{"compound": "EuFS", "space_group": "P4/nmm", "method": "r2SCAN meta-GGA", "net magnetic moment μ [μB/atom]": 2.00}
{"compound": "NaO6Ti2V", "space_group": "C2/m", "method": "r2SCAN+U", "remark": "the magnetic order is undecided", "net magnetic moment μ [μB/atom]": 0.20}
{"compound": "chalcopyrite LiGaTe2", "space_group": "I-42d", "method": "r2SCAN meta-GGA", "net magnetic moment μ [μB/atom]": 0.00}
{"compound": "Pr4As3", "space_group": "I-43d", "method": "r2SCAN meta-GGA", "remark": "4f moments left out", "net magnetic moment μ [μB/atom]": 0.00}
{"compound": "RbMn2PPo", "space_group": "I4mm", "method": "r2SCAN meta-GGA", "net magnetic moment μ [μB/atom]": 0.00}
{"compound": "MoPRh", "space_group": "P-62m", "method": "r2SCAN meta-GGA", "net magnetic moment μ [μB/atom]": 0.00}
{"compound": "Cs2I4Ni", "space_group": "P21/m", "method": "r2SCAN+rVV10", "net magnetic moment μ [μB/atom]": 0.00}
{"compound": "C2Li2MgO6", "space_group": "R-3", "method": "HSE06 hybrid DFT", "net magnetic moment μ [μB/atom]": 0.00}